Simulation summary

the aqueous cleavage of the Si-Br bond of Si(SiH3)3-Br (a cluster model of silicon after a halogen's etch) by HF2⁻, 3 further explicit waters, etchant at 1 mol/L, associative path
functional: ωB97M-V/C-PCM//B3LYP-D4
remark: this method missed its lab check; rough, as its top isn't a saddle
overall free-energy barrier ΔG‡ (25 °C, largest climb from the reactants or any earlier minimum): 53.6 kJ mol⁻¹
per-bond log10 TST rate (rate in s⁻¹) for 1 M etchant at T = 25 °C: 3.4

C_Ni defect at a site 5.2 Å under the (100) surface of ferromagnetically ordered Ni, C shifts off the site during geometry optimization
functional: rev-vdW-DF2
remark: this method missed its lab check on pure metals
substitution energy with C referenced to gas-phase CH4 minus 2 H2 and Ni to ferromagnetic bulk Ni: 3.03 eV

monoclinic HfO2 (P21/c), interstitial Ta, charge -2, spin 1/2, about C1 symmetry, nucleus: Hf with 7 O at 2.11 to 2.27 Å, 3.23 Å from the atom with the most spin
functional: PBEsol on HSE06 geometries
remark: hardly checked against measurements for such a metal; this charge is never the stable one; the orbital term is left out, and may be large; the isotropic part lacks core polarization
A_iso(¹⁷⁷Hf): 0.92 MHz
b(¹⁷⁷Hf) in A∥ = a + 2b: 3.72 MHz

gaseous AlMe(NCO), name: (isocyanato)(methyl)aluminium
functional: ωB97M-V without VV10//ωB97X-D3(BJ)
remark: not checked against measurements
orientationally averaged static electronic polarizability: 10.9 Å³

a-InGaZnO (In:Ga:Zn = 1:1:2), Zn atom (bonded to 4 O at 1.87 to 2.09 Å), defect-free, melt-quenched sample 4
functional: r2SCAN with semicore states
remark: such values missed their lab check; a learned potential made the glass
⁶⁷Zn NMR quadrupolar coupling parameter C_Q: -34.9 MHz

reaction Ru(dmbd)* → Ru* + dmbd* on Ru(0001), dmbd: 2,3-dimethylbutadiene
functional: harmonic transition-state theory on rev-vdW-DF2
remark: this method missed its lab check on barriers; DFT didn't follow the whole path
base-10 logarithm of the forward reaction rate constant in s⁻¹ at 200 °C: 4.7
base-10 logarithm of the forward reaction rate constant in s⁻¹ at 300 °C: 5.8
base-10 logarithm of the forward reaction rate constant in s⁻¹ at 400 °C: 6.7
log10 of the reverse reaction rate per site in s⁻¹ at unit coverages and 300 °C: 5.1

AlH(CH3) adsorbed on Al-terminated θ-CuAl2(001) precovered with 2.2 acac per nm², 1.83 nm² cell, acac: acetylacetonate
functional: r2SCAN+rVV10//rev-vdW-DF2
remark: the same calculation in rev-vdW-DF2 missed its lab check on clean surfaces; the surface itself rearranges; the layer has a lower arrangement that the search missed; the clean surface's cell may differ in width
E_ads − E_ads(clean surface), positive if weaker: -0.43 eV

Si(100)-2×1:Cl, with a single Cl on every dimer atom, reaction Cl* + B2H6 → H* + B2H5Cl, 1.18 nm² surface unit cell
functional: optB88-vdW//r2SCAN+rVV10
remark: r2SCAN+rVV10 missed its lab check on barriers
activation energy from the adsorbed state: 1.86 eV
TS energy relative to separated reactants: 1.61 eV

polar orthorhombic (Pca21) Hf0.5Zr0.5O2 with Ti on 12.5% of the cation sites, (001) film at 0% biaxial strain, one quasi-random Hf14Zr14Ti4O64 cell, single domain, axis 1 the long one and 3 along the polarization as counted from fluorite
functional: r2SCAN+rVV10
remark: not checked against measurements
clamped-film piezoelectric coefficient d33,f along the film normal: -6.26 pm/V

homogeneous gas reaction in which Rh(CH2CHCH2)(CO)2 and BH3 swap ligands to yield RhH(CO)2 and BH2CH2CHCH2
functional: transition-state theory with Eckart tunneling on PBE0-D3(BJ)//ωB97X-D3(BJ)
remark: not checked against measurements; in ωB97M-V at 300 °C it's limited by the products' separation, so only an upper bound; overstated, as the saddle lies below the reactants
log₁₀ of the rate coefficient in cm³ molecule⁻¹ s⁻¹ at 100 °C in the high-pressure limit: -19.4
log₁₀ of the rate coefficient in cm³ molecule⁻¹ s⁻¹ at 200 °C in the high-pressure limit: -16.6
log₁₀ of the rate coefficient in cm³ molecule⁻¹ s⁻¹ at 300 °C in the high-pressure limit: -14.8
log₁₀ of the rate coefficient in cm³ molecule⁻¹ s⁻¹ at 400 °C in the high-pressure limit: -13.6

gaseous AlCl2(StBu), name: (tert-butanethiolato)dichloroaluminium
functional: ωB97M-V without VV10//ωB97X-D3(BJ)
total dipole moment: 2.82 D

wurtzite AlN, Al interstitial (Al_i), spin-1/2 defect with charge +2 in a roughly C_3v configuration
functional: DD-PBE0 on HSE06 geometries
remark: this charge is never the stable one
spin population summed over all Al atoms: 0.59 electrons
spin population summed over all N atoms: 0.41 electrons